| compound | symmetry | case | functional | remark | result | lab value |
|---|---|---|---|---|---|---|
| A15 AlMo₃ | - | - | MS2 | - | density of states within about 0.4 eV of the Fermi level 0.441 states/eV per atom | - |
| zinc orthosilicate (Zn₂SiO₄) | No. 122 | Ag_Si center, 1 in every 8 substituted | HSE06 hybrid DFT | - | theoretical widest gap near the Fermi level 1.936 eV; theoretical gap between filled and empty levels 1.892 eV; net spin moment of the cell 3 μB; largest spin moment on one atom 0.775 μB | undoped Zn2SiO4 (willemite, R-3): band gap = 5.4 eV |
| Ba2Au4SiGeS4Se4 | P2 | - | MACE-MPA-0 (machine-learned potential) | - | energy of formation -0.76 eV/atom | - |
| In8AsP2Sb5 | Cm | - | PET-MAD-S 1.6+D3(BJ) (machine-learned potential) | - | volume 31.1 Å³/atom | - |
| cinnabar-type HgSe | P3221 | Pb substituting for Hg, 1 in 12 | HSE06 hybrid DFT | - | theoretical widest gap near the Fermi level 1.185 eV; theoretical gap between filled and empty levels 1.185 eV | undoped HgSe (F-43m): band gap = 0.0 eV (zero-gap material) |
| Si₅Sn | No. 36 | Si_Sn[0] center, simulation box of 36 atoms | r2SCAN meta-GGA | - | mean outward shift of the defect site's first shell of neighbours -0.170 Å; largest shift of a host atom 0.219 Å | - |
| (010) GaMnNi₃ surface | No. 15 | d_slab = 12.9 Å | DFT (PBEsol) | - | theoretical band gap 0.00 eV | - |
| CdS₁₂Ta₅ | No. 189 | short dopant–dopant distance | HSE06+D3(BJ) | doubtful: it includes the strain energy of another functional's geometry | interaction energy of the pair (negative for attraction) 0.879 eV | - |
| HfRu₃Sc₂ | No. 164 | Ni_Ru center (next to 1 Hf and 7 Sc), 1 in every 18 substituted | DFT (PBEsol) | - | substitution energy -0.26 eV | - |
| Fe4Al3 | I4/mmm | (001) surface, 9.8 Å film | r2SCAN meta-GGA | - | theoretical band gap 0.00 eV | - |
| CGe₂Si₂ | No. 8 | - | r2SCAN meta-GGA | - | density of states within about 0.4 eV of the Fermi level 0.038 states/eV per atom | - |
| MoNi2Al | P4/mmm | - | MACE-MPA-0 (machine-learned potential) | - | bulk modulus 208 GPa | - |